CsSm(CO$_3$)$_2$ (C2/c), substitutional magnesium impurity at the samarium site
functional: HSE06
remark: further charges may be stable; 4f levels left out
ε(0/1−) − E$_v$: 0.95 eV
E$_c$ − ε(0/1−): 5.10 eV